formula & system & functional & remark & n-type barrier-height shift at the top interface compared with the unmodified one [eV] \\
\hline
short-circuited Mo(110)/Pca2_1-Hf$_{0.5}$Zr$_{0.5}$O$_2$(001)/Mo(110) heterostructure & film 8 cation planes thick, ordered alloying, bcc Mo at the film's in-plane lattice constant, sharp monodomain, cubic fluorite reference for P, Pt monolayer substituting the top electrode's film-side first plane, polarization pointing from the top interface toward the bottom & r²SCAN+rVV10 & not checked against measurements; an electrode reconstructed & 0.64 \\